Calculated properties

r²SCAN predicts that SrAu6In4 (P-6) has a permittivity at 633 nm (ε1) of -15 and a permittivity at 633 nm (ε2) of 13.
r²SCAN+rVV10 gives RbIn2AcCl6 (R3) a formation energy of -1.96 eV per atom.
r²SCAN+U predicts that nickel(II) selenate (Cmcm) has a field gradient Vzz (Ni) of -3.80 ×10²¹ V/m², a field gradient's asymmetry (Ni) of 0.13, a quadrupole coupling size (Ni) of 14.9 MHz, a highest NQR line (Ni) of 7.46 MHz, a field gradient Vzz (Se) of -2.05 ×10²¹ V/m² and a field gradient's asymmetry (Se) of 0.90.
r²SCAN gives Ca4Au3In (Pmmm) a states at the Fermi level of 0.45 per eV per atom.
r²SCAN+rVV10 predicts that AgGaTeS (I2_12_12_1) has an electron mass (along c) of 0.14 m_e, an electron mass (along a) of 0.14 m_e and an electron mass (along b) of 0.16 m_e.
r²SCAN shifted to the HSE06 gap predicts that beta-anhydrous magnesium sulfate has a refractive index at long wavelengths of 1.58, an electronic permittivity of 2.49, a refractive index at 589 nm of 1.59, a birefringence at long wavelengths of 0.021, a birefringence at 589 nm of 0.022 and a Abbe number of 91. Experiment gives MgSO4 (orthorhombic, Cmcm) a refractive index of 1.56 (at 589 nm, single value).
r²SCAN predicts that Ta7Mo5 (Cmmm) has a shear modulus of 75.1 GPa, a Young's modulus of 203 GPa, a Poisson ratio of 0.35, a density of 14.3 g/cm³, a hydrostatic bulk modulus of 230 GPa and a universal anisotropy index of 0.18.
r²SCAN predicts that RbNa2Cu3P2 (R-3m) has a distance to the next valence band of 0.00 eV.